Computed values

At the DFT (r2SCAN) level, Sc4Ge3Se [Cmcm] shows a net magnetic moment μ of 0.00 μB per atom.
According to hybrid DFT (HSE06), wadeite-type K<sub>2</sub>TiSi<sub>3</sub>O<sub>9</sub> has a net magnetic moment μ of 0.00 μB per atom.
According to HSE06+D3, orthorhombic Tl<sub>2</sub>TiO<sub>5</sub> [Pnma] has a net magnetic moment μ of 0.00 μB per atom.
At the DFT (r2SCAN) level, BaGe4O9 [P-6c2] shows a net magnetic moment μ of 0.00 μB per atom.
At the DFT (r2SCAN) level, tetragonal Ta<sub>4</sub>MnSi<sub>3</sub> [I4/mcm] shows a net magnetic moment μ of 0.00 μB per atom.
At the DFT (r2SCAN) level, CaFeCoSi2 [I-4m2] (remark: the magnetic order is undecided) shows a net magnetic moment μ of 0.00 μB per atom.
At the DFT (r2SCAN) level, tetragonal Ac<sub>5</sub>RuS<sub>4</sub> [I4/m] shows a net magnetic moment μ of 0.00 μB per atom.
According to DFT (r2SCAN), tetragonal NiIr<sub>2</sub>Ga<sub>2</sub>Ge<sub>2</sub> [P4/mmm] has a net magnetic moment μ of 0.00 μB per atom.
At the DFT (r2SCAN) level, trigonal Ti<sub>6</sub>C<sub>5</sub>Sb [P-3m1] (remark: the magnetic order is undecided) shows a net magnetic moment μ of 0.04 μB per atom.
At the DFT (LDA) level, monoclinic ZrRhIr<sub>2</sub>Au<sub>2</sub> [C2/m] shows a net magnetic moment μ of 0.00 μB per atom.
At the DFT (LDA) level, trigonal Ni<sub>2</sub>OsTe<sub>6</sub> [P-31m] shows a net magnetic moment μ of 0.00 μB per atom.
According to DFT (r2SCAN), rhombohedral BaSi<sub>2</sub>S<sub>5</sub> [R-3c] has a net magnetic moment μ of 0.00 μB per atom.